otherwise clean InP(111)A-2×2, reaction C2H5* + H* → C2H6(g) (recombinative desorption) at two bonded surface atoms (In-C2H5 and P-H), 1.80 nm² cell; r2SCAN+rVV10; Bader charge of the reacting In atom at the transition state: 0.98 e; Bader charge of the reacting P atom at the transition state: -0.70 e; Bader charge of the reacting H atom at the transition state: 0.05 e; Bader charge of the reacting C atom at the transition state: -0.32 e